{"formula": "Si2H6 adsorption complex on an amorphous SiO2 surface carrying Si-CH3 groups (4.1 groups/nm²)", "case": "adsorbed as the whole molecule, 0.69 per square nanometre", "xc": "r²SCAN+rVV10", "remark": "one small patch, and a learned potential made the glass", "minimum nonbonded Si(ads)···H(surf) distance [Å]": 3.21, "largest Si-H bond length change, adsorbed minus free molecule [Å]": 0.005, "largest change in silicon-silicon bond length on adsorption [Å]": 0.004}
{"formula": "SiH4 adsorbate on Si(111) with a complete Si–H termination layer", "case": "adsorbed as the whole molecule, 0.87 per square nanometre", "xc": "r²SCAN+rVV10", "minimum nonbonded Si(ads)···H(surf) distance [Å]": 2.97, "largest Si-H bond length change, adsorbed minus free molecule [Å]": 0.002}
{"formula": "SiH4 adsorbed on Si0.5Ge0.5(100)-(2×1), with one H on each dimer atom", "case": "coverage 0.82 per nm², intact", "xc": "r²SCAN+rVV10", "remark": "one random arrangement of the alloy", "minimum nonbonded Si(ads)···H(surf) distance [Å]": 3.01, "largest Si-H bond length change, adsorbed minus free molecule [Å]": 0.004}
{"formula": "SiH4 at the H-terminated 4H-SiC(0001) surface, one H atom per topmost Si", "case": "adsorbed as the whole molecule, 1.02 per square nanometre", "xc": "r²SCAN+rVV10", "minimum nonbonded Si(ads)···H(surf) distance [Å]": 2.89, "largest Si-H bond length change, adsorbed minus free molecule [Å]": 0.001}